argon at the Σ17 (410)[001] symmetric tilt boundary in face-centered cubic copper, one solute atom per 0.79 nm²
functional: r2SCAN
remark: not checked against measurements
surface binding energy of the solute relative to a substitutional site in bulk Cu, negative for binding, at the most stable site on either fracture surface: -6.05 eV